Relaxed structures from a DFT study of the In vacancy at the In core of the 90° Shockley partial in InP (F-43m)

They can include metastable forms and reference structures, such as a clean host or a free molecule. Learned potentials proposed many of the starting structures, and made any amorphous part.

The defect in the dipole's cell (In287P288, charge -1), relaxed in r2SCAN:
575
Lattice="20.4103 -20.5032 0.021 22.9027 20.5032 -0.0398 0 0 16.707" pbc="T T T"
P 21.284 -17.518 0.027
In 23.685 -16.663 0.035
P 16.291 -14.1 0.024
P 23.543 -14.104 0.021
In 18.709 -13.244 0.021
In 25.932 -13.226 0.028
P 11.415 -10.686 0.027
P 18.674 -10.679 0.014
P 25.887 -10.672 0.01
In 13.833 -9.798 0.021
In 21.089 -9.827 0.01
In 28.283 -9.815 0.006
P 21.125 -7.265 0.003
P 28.298 -7.264 0
P 13.867 -7.218 0.019
In 16.306 -6.385 0.012
In 23.536 -6.402 0
In 30.698 -6.42 0.012
In 9.007 -6.327 0.01
P 37.702 -3.907 0
P 16.412 -3.823 0.02
In 4.004 -2.987 0.01
In 18.862 -2.991 0.005
P 19.18 -0.442 0.041
In 1.206 0.432 0.022
In 21.624 0.433 -0.002
In 8.704 0.514 0.045
P 36.897 2.933 0.004
P 22.002 2.977 -0.01
In 39.312 3.84 -0.01
In 24.436 3.856 -0.018
P 31.874 6.346 0.032
P 17.372 6.378 -0.008
P 24.574 6.415 -0.01
In 19.771 7.247 -0.014
In 34.304 7.229 -0.002
In 27.004 7.263 -0.005
P 12.657 9.831 -0.021
P 19.821 9.807 -0.004
P 27.059 9.832 -0.008
In 15.052 10.658 0.023
In 22.22 10.678 -0.013
In 29.483 10.698 0.006
P 22.192 13.24 -0.014
P 29.487 13.274 -0.015
In 17.4 14.053 -0.007
In 24.598 14.098 -0.019
P 24.493 16.657 -0.029
In 19.654 17.505 -0.022
P 3.646 -0.442 0.075
In 31.865 3.761 0.091
In 10.41 3.921 0.052
P 15.013 13.201 0.073
In 33.169 -3.055 0.244
P 33.917 -0.612 0.849
P 35.998 -0.594 1.786
P 30 -0.491 1.974
P 15.329 -0.37 2.02
In 25.306 0.439 1.983
P 11.423 2.771 2.047
P 17.662 -17.512 2.108
In 20.073 -16.656 2.11
P 19.932 -14.1 2.105
P 27.138 -14.105 2.098
In 15.029 -13.282 2.11
In 22.337 -13.248 2.102
P 15.033 -10.697 2.106
P 22.292 -10.689 2.094
P 29.461 -10.678 2.089
In 31.865 -9.873 2.084
In 10.207 -9.791 2.115
In 17.457 -9.828 2.103
In 24.692 -9.828 2.094
P 17.501 -7.257 2.103
P 24.716 -7.272 2.083
P 31.849 -7.341 2.082
P 10.221 -7.203 2.105
In 19.928 -6.41 2.093
In 27.115 -6.417 2.081
In 12.635 -6.276 2.08
P 27.208 -3.862 2.064
P 5.27 -3.82 2.101
P 20.057 -3.848 2.092
P 12.648 -3.684 2.054
In 36.522 -3.097 2.103
In 7.704 -2.961 2.1
In 22.485 -2.978 2.073
In 29.607 -3.029 2.072
In 15.138 -2.934 2.074
P 7.464 -0.399 2.105
P 22.846 -0.432 2.055
In 4.944 0.432 2.096
In 17.865 0.43 2.062
In 40.906 0.441 2.066
P 4.494 2.97 2.09
P 18.367 2.958 2.068
P 25.661 2.983 2.053
In 35.554 3.695 2.093
In 6.88 3.84 2.075
In 20.792 3.831 2.065
In 28.133 3.808 2.058
In 13.62 3.95 2.056
P 35.508 6.301 2.075
P 20.953 6.391 2.076
P 28.221 6.379 2.074
P 13.82 6.481 2.072
In 30.663 7.221 2.122
In 9.106 7.282 2.062
In 16.222 7.264 2.081
In 23.365 7.265 2.075
P 16.244 9.811 2.103
P 23.424 9.828 2.078
P 30.695 9.807 2.094
In 18.633 10.671 2.085
In 25.839 10.688 2.077
P 18.595 13.224 2.088
P 25.826 13.254 2.071
In 20.983 14.092 2.074
In 28.245 14.116 2.072
P 20.867 16.648 2.063
In 23.257 17.513 2.056
P 22.924 20.064 2.061
In 34.232 -6.509 2.207
P 33.029 2.871 2.23
P 34.169 -3.979 2.367
In 32.332 0.392 2.596
In 28.791 0.419 4.017
In 37.143 0.411 4.008
In 10.427 3.931 4.031
P 30.633 -4.06 4.144
In 26.068 -2.987 4.148
P 19.116 -0.417 4.141
P 26.39 -0.439 4.113
P 39.64 -0.434 4.094
P 11.48 -0.224 4.088
In 21.603 0.43 4.126
In 14.181 0.546 4.114
P 14.807 3.041 4.134
P 22 2.972 4.139
In 24.438 3.838 4.136
In 39.309 3.826 4.148
P 24.483 16.655 4.146
In 19.665 17.532 4.144
P 21.29 -17.524 4.191
In 23.69 -16.669 4.187
P 16.288 -14.113 4.19
P 23.537 -14.115 4.187
In 18.706 -13.254 4.188
In 25.931 -13.26 4.177
P 11.414 -10.699 4.197
P 18.678 -10.691 4.183
P 25.867 -10.708 4.179
In 28.258 -9.862 4.174
In 13.825 -9.785 4.184
In 21.091 -9.837 4.18
P 21.131 -7.277 4.172
P 28.247 -7.323 4.171
P 13.847 -7.194 4.168
In 30.66 -6.577 4.175
In 16.288 -6.356 4.178
In 23.537 -6.408 4.168
In 9.004 -6.327 4.2
P 23.661 -3.852 4.156
P 37.719 -3.883 4.2
P 16.369 -3.781 4.173
P 8.993 -3.739 4.201
In 3.99 -2.996 4.182
In 18.836 -2.97 4.162
In 11.442 -2.806 4.188
P 3.689 -0.441 4.15
In 1.245 0.43 4.159
In 8.658 0.532 4.152
P 29.332 2.939 4.167
P 8.056 3.026 4.186
P 36.874 2.962 4.166
In 17.231 3.839 4.163
P 31.867 6.339 4.232
P 17.375 6.396 4.176
P 24.576 6.402 4.153
P 10.287 6.47 4.163
In 34.305 7.212 4.168
In 12.661 7.326 4.16
In 19.776 7.253 4.167
In 27.004 7.256 4.157
P 19.822 9.811 4.171
P 27.057 9.826 4.162
P 12.648 9.858 4.17
In 15.06 10.638 4.199
In 22.22 10.681 4.167
In 29.482 10.693 4.176
P 15.034 13.172 4.248
P 22.189 13.241 4.163
P 29.484 13.272 4.164
In 17.402 14.069 4.181
In 24.594 14.096 4.157
In 31.845 3.754 4.313
In 32.925 -3.108 4.447
P 32.227 -0.628 5.074
P 30.149 -0.635 5.921
P 17.514 -7.252 6.248
P 27.173 -3.89 6.25
P 20.065 -3.844 6.232
In 29.572 -3.126 6.22
In 22.49 -2.978 6.238
P 36.146 -0.48 6.16
P 7.321 -0.406 6.193
P 22.831 -0.431 6.2
In 4.857 0.431 6.228
In 17.918 0.446 6.242
In 40.893 0.429 6.173
In 25.264 0.451 6.213
P 18.418 2.975 6.238
P 25.639 2.993 6.231
In 20.836 3.837 6.233
In 28.096 3.837 6.227
P 20.973 6.399 6.249
In 9.084 7.292 6.238
In 23.382 7.263 6.244
P 25.812 13.243 6.247
In 28.228 14.097 6.248
P 20.868 16.664 6.236
In 23.261 17.526 6.234
P 22.946 20.078 6.201
P 17.643 -17.521 6.276
In 20.059 -16.669 6.275
P 19.922 -14.109 6.277
P 27.118 -14.093 6.273
In 22.328 -13.257 6.272
In 15.074 -13.243 6.279
P 15.052 -10.672 6.263
P 22.283 -10.697 6.271
P 29.457 -10.668 6.267
In 31.859 -9.851 6.285
In 10.211 -9.808 6.29
In 17.474 -9.818 6.266
In 24.682 -9.834 6.261
P 24.702 -7.28 6.26
P 31.847 -7.317 6.288
P 10.221 -7.221 6.287
In 34.242 -6.502 6.35
In 19.938 -6.404 6.253
In 27.102 -6.441 6.259
In 12.648 -6.317 6.269
P 5.229 -3.841 6.279
P 12.684 -3.72 6.267
In 7.644 -2.966 6.27
In 36.512 -3.02 6.274
In 15.172 -2.891 6.278
P 15.392 -0.323 6.267
P 4.462 2.972 6.258
P 11.434 3.119 6.279
In 35.643 3.822 6.285
In 6.839 3.858 6.258
In 13.832 3.95 6.284
P 28.209 6.4 6.252
P 35.557 6.388 6.26
P 13.831 6.485 6.253
In 30.651 7.238 6.3
In 16.235 7.283 6.272
P 16.247 9.825 6.291
P 23.427 9.825 6.252
P 30.689 9.815 6.27
In 18.642 10.675 6.26
In 25.841 10.677 6.251
P 18.604 13.224 6.262
In 20.988 14.107 6.25
In 11.404 0.605 6.434
P 33.213 2.931 6.406
P 34.19 -3.967 6.45
In 33.806 0.435 6.797
P 26.56 -0.424 8.236
In 29.074 0.428 8.156
In 37.372 0.386 8.221
In 25.915 -13.217 8.345
P 25.88 -10.665 8.35
In 28.275 -9.804 8.347
P 21.125 -7.262 8.349
P 13.884 -7.247 8.327
In 16.316 -6.391 8.337
In 23.536 -6.397 8.347
P 30.762 -3.863 8.345
P 16.441 -3.827 8.307
P 23.663 -3.834 8.332
In 11.292 -3.025 8.33
In 18.889 -2.979 8.325
In 26.073 -2.955 8.329
P 19.246 -0.436 8.259
P 39.794 -0.438 8.305
In 1.24 0.425 8.338
In 21.673 0.439 8.287
P 22.026 2.985 8.323
P 29.364 2.969 8.294
In 39.316 3.834 8.338
In 17.374 3.923 8.349
In 24.452 3.855 8.324
P 24.577 6.413 8.338
P 10.257 6.495 8.341
In 12.659 7.301 8.347
In 19.829 7.299 8.344
In 27.004 7.25 8.345
P 12.653 9.833 8.343
P 27.043 9.814 8.345
In 22.241 10.703 8.342
P 29.435 13.225 8.346
P 22.198 13.26 8.34
In 17.401 14.059 8.347
In 24.603 14.11 8.338
P 24.489 16.669 8.327
In 19.658 17.509 8.33
P 21.269 -17.528 8.364
In 23.661 -16.666 8.361
P 16.294 -14.105 8.372
P 23.533 -14.107 8.36
In 18.712 -13.248 8.369
P 11.415 -10.695 8.384
P 18.677 -10.681 8.359
In 13.839 -9.823 8.357
In 21.09 -9.827 8.358
P 28.294 -7.255 8.35
In 8.946 -6.414 8.377
In 30.696 -6.418 8.364
P 8.857 -3.856 8.38
P 37.705 -3.9 8.355
In 3.996 -2.979 8.375
P 10.492 -0.558 8.418
P 3.705 -0.423 8.357
In 8.15 0.453 8.443
P 36.9 2.931 8.355
P 7.957 3.008 8.373
P 15.002 3.125 8.356
In 31.863 3.756 8.445
In 10.3 3.965 8.377
P 31.872 6.342 8.386
P 17.437 6.462 8.356
In 34.303 7.221 8.354
P 19.844 9.848 8.351
In 15.051 10.663 8.38
In 29.465 10.659 8.361
P 15.014 13.205 8.428
In 14.46 0.626 8.502
In 33.163 -3.046 8.595
P 33.911 -0.612 9.2
In 12.056 0.64 9.977
P 36.003 -0.582 10.159
P 12.772 -3.783 10.325
P 29.987 -0.486 10.334
In 25.315 0.443 10.33
P 27.089 -14.051 10.439
P 22.29 -10.688 10.446
P 29.447 -10.641 10.439
In 31.859 -9.86 10.442
In 17.461 -9.83 10.45
In 24.689 -9.824 10.442
P 17.505 -7.257 10.44
P 24.71 -7.266 10.436
P 31.849 -7.331 10.437
In 12.677 -6.358 10.403
In 19.931 -6.402 10.438
In 27.109 -6.41 10.434
P 27.199 -3.854 10.419
P 20.065 -3.836 10.428
In 22.492 -2.967 10.42
In 29.6 -3.025 10.425
In 15.274 -2.938 10.401
P 15.861 -0.437 10.383
P 22.853 -0.419 10.387
In 18.234 0.432 10.414
In 40.935 0.441 10.412
P 4.405 2.97 10.443
P 18.491 2.987 10.43
P 25.665 2.988 10.406
P 11.44 3.082 10.438
In 35.559 3.689 10.449
In 28.137 3.806 10.413
In 6.751 3.91 10.427
In 20.883 3.859 10.428
In 13.802 3.98 10.416
P 35.511 6.296 10.43
P 20.995 6.416 10.431
P 28.224 6.379 10.429
P 13.846 6.508 10.442
In 9.055 7.329 10.413
In 16.251 7.295 10.444
In 23.397 7.28 10.432
P 23.435 9.84 10.433
P 30.697 9.802 10.45
In 18.644 10.688 10.442
In 25.847 10.692 10.434
P 18.599 13.238 10.444
P 25.819 13.254 10.43
In 20.989 14.103 10.431
In 28.234 14.112 10.439
P 20.87 16.658 10.418
In 23.259 17.523 10.416
P 22.966 20.078 10.403
P 17.664 -17.513 10.46
In 20.075 -16.658 10.461
P 19.933 -14.1 10.456
In 15.034 -13.289 10.461
In 22.338 -13.249 10.454
P 15.038 -10.704 10.452
In 10.21 -9.797 10.476
P 10.232 -7.21 10.462
P 5.242 -3.829 10.472
In 36.526 -3.083 10.46
In 7.661 -2.939 10.5
In 4.81 0.428 10.514
In 30.666 7.217 10.48
P 16.252 9.835 10.462
In 34.233 -6.501 10.562
P 7.247 -0.398 10.64
P 33.029 2.868 10.584
P 34.173 -3.972 10.717
In 32.329 0.388 10.948
P 12.421 -0.49 12.215
P 39.668 -0.429 12.447
In 28.781 0.419 12.383
In 37.171 0.413 12.352
P 16.292 -14.107 12.548
In 18.711 -13.249 12.544
P 18.677 -10.684 12.539
P 25.858 -10.692 12.536
In 13.836 -9.804 12.537
In 21.092 -9.83 12.536
In 28.25 -9.848 12.536
P 21.123 -7.267 12.528
P 28.243 -7.311 12.526
P 13.868 -7.222 12.52
In 30.658 -6.568 12.529
In 16.306 -6.379 12.532
In 23.532 -6.403 12.525
In 9.038 -6.262 12.548
P 30.632 -4.051 12.497
P 16.423 -3.811 12.529
P 23.651 -3.843 12.515
In 18.879 -2.97 12.522
In 26.061 -2.981 12.508
In 11.646 -2.932 12.462
P 26.374 -0.431 12.479
In 14.774 0.406 12.507
In 21.707 0.436 12.521
P 29.329 2.94 12.528
P 14.919 2.982 12.475
P 22.038 2.985 12.522
P 36.883 2.963 12.522
P 7.892 3.086 12.509
In 17.299 3.85 12.505
In 24.467 3.85 12.505
In 39.317 3.83 12.505
In 10.245 3.997 12.511
P 17.406 6.405 12.526
P 24.594 6.414 12.516
P 10.255 6.527 12.489
In 34.306 7.209 12.522
In 12.652 7.33 12.52
In 19.8 7.264 12.518
In 27.02 7.27 12.515
P 19.831 9.819 12.525
P 27.074 9.842 12.518
P 12.645 9.862 12.523
In 22.228 10.687 12.522
In 29.499 10.717 12.529
P 22.19 13.245 12.52
P 29.517 13.301 12.516
In 17.403 14.074 12.537
In 24.594 14.1 12.518
P 24.475 16.657 12.508
In 19.669 17.535 12.502
P 21.267 -17.524 12.56
In 23.662 -16.666 12.57
P 23.526 -14.11 12.55
In 25.913 -13.242 12.55
P 11.419 -10.703 12.555
P 37.723 -3.879 12.554
P 9.082 -3.653 12.551
In 3.978 -2.987 12.557
P 3.651 -0.435 12.605
P 19.263 -0.428 12.576
In 1.221 0.43 12.553
P 31.868 6.337 12.591
In 15.057 10.644 12.558
P 15.034 13.178 12.603
In 8.466 0.581 12.718
In 31.845 3.751 12.669
In 32.927 -3.103 12.795
P 32.229 -0.625 13.43
In 10.975 0.601 13.948
P 30.151 -0.631 14.282
P 36.157 -0.477 14.503
In 40.888 0.433 14.541
P 11.399 3.08 14.546
In 13.766 3.908 14.535
P 17.642 -17.516 14.641
In 20.057 -16.663 14.648
P 19.923 -14.103 14.639
P 27.11 -14.065 14.645
In 22.33 -13.253 14.641
In 15.075 -13.236 14.639
P 15.05 -10.663 14.634
P 22.283 -10.693 14.629
P 29.456 -10.66 14.623
In 10.213 -9.791 14.64
In 17.473 -9.815 14.628
In 24.683 -9.835 14.629
In 31.857 -9.844 14.637
P 24.701 -7.279 14.617
P 31.848 -7.311 14.639
P 10.239 -7.201 14.63
P 17.509 -7.249 14.624
In 19.935 -6.402 14.62
In 27.102 -6.44 14.619
In 12.676 -6.339 14.627
P 27.172 -3.888 14.606
P 5.264 -3.828 14.626
P 12.755 -3.765 14.628
P 20.061 -3.842 14.618
In 29.572 -3.121 14.575
In 22.488 -2.977 14.611
In 36.515 -3.018 14.626
In 7.677 -2.905 14.631
In 15.225 -2.936 14.63
P 22.839 -0.43 14.629
In 25.269 0.453 14.601
P 4.449 2.975 14.637
P 18.415 2.97 14.614
P 25.645 2.996 14.606
In 20.832 3.838 14.606
In 28.1 3.844 14.59
In 35.648 3.826 14.637
In 6.815 3.891 14.636
P 20.973 6.398 14.609
P 28.214 6.408 14.612
P 35.56 6.391 14.615
P 13.83 6.453 14.584
In 9.083 7.3 14.606
In 16.225 7.267 14.612
In 23.383 7.265 14.602
P 16.245 9.812 14.642
P 23.432 9.827 14.607
P 30.695 9.828 14.624
In 18.637 10.665 14.614
In 25.847 10.685 14.606
P 18.601 13.215 14.616
P 25.828 13.249 14.601
In 20.984 14.101 14.607
In 28.245 14.114 14.6
P 20.864 16.657 14.594
In 23.254 17.523 14.597
P 22.927 20.074 14.587
In 34.242 -6.498 14.704
In 4.832 0.43 14.712
In 18.022 0.432 14.665
In 30.654 7.249 14.656
P 34.192 -3.962 14.801
P 7.259 -0.387 14.784
P 15.546 -0.39 14.77
P 33.218 2.932 14.761
In 33.823 0.439 15.142
P 11.348 -0.231 16.384
In 29.076 0.429 16.513
In 11.414 -2.792 16.631
P 26.568 -0.429 16.608
In 37.37 0.391 16.564
P 30.767 -3.864 16.697
P 23.665 -3.841 16.697
P 8.983 -3.746 16.702
In 26.073 -2.959 16.688
P 39.781 -0.443 16.663
In 13.994 0.562 16.681
P 8.043 3.008 16.686
P 14.778 3.026 16.683
P 29.369 2.97 16.652
In 17.207 3.817 16.686
P 10.283 6.465 16.676
In 12.665 7.299 16.677
